r2SCAN meta-GGA gives MnPt2Zn8 in Immm, #71 a max. atomic-sphere spin moment ms of 3.64 μB.

r2SCAN meta-GGA predicts that BeGa4MnSe8 in P-4, #81 has a max. atomic-sphere spin moment ms of 4.23 μB.

r²SCAN+U gives Ba2Nb3O12W in R-3m, #166 a max. atomic-sphere spin moment ms of 0.45 μB.

r²SCAN+rVV10 gives Br2Cs2Se2U in I4/mmm, #139 a max. atomic-sphere spin moment ms of 2.01 μB.

r2SCAN meta-GGA gives Co3Gd2Zn14 in R-3m, #166 a max. atomic-sphere spin moment ms of 7.15 μB.

r2SCAN meta-GGA predicts that V2RuIr in Immm has a max. atomic-sphere spin moment ms of 0.73 μB.

r2SCAN meta-GGA gives GaMn2Rh3 in Cmmm, #65 a max. atomic-sphere spin moment ms of 3.92 μB.

r2SCAN meta-GGA predicts that CoMoNi2 in Cmcm, #63 has a max. atomic-sphere spin moment ms of 1.42 μB.